Computed values

H interstitial in amorphous In-Ga-Zn-O (In:Ga:Zn = 10:1:1) | DD-PBE0 (remark: a learned potential made the glass; not checked against measurements) | σ[ε(+1/-1)] over sites (q = -1: hydride only) 0.22 eV